First-principles data

amorphous InGaZnO4, O atom (neighbours Zn at 1.89 Å (which has 3 O), In at 2.04 Å (6 O), In at 2.13 Å (5 O); 3.41 Å from the defect) at an O vacancy holding one H (charge 0; as H on metal; the missing O was bonded to 1 In, 1 Ga and 1 Zn; nearest metals In at 1.9 Å, Zn at 2.0 Å, Ga at 2.3 Å, In at 2.8 Å and In at 3.5 Å) / LAK on r2SCAN geometries (remark: a learned potential made the glass; it may ionize in a larger cell; this form is never the stable one in HSE06) / integrated s spin density within the atom's PAW sphere 0.007 electrons / atomic p spin population (PAW sphere) 0.044 electrons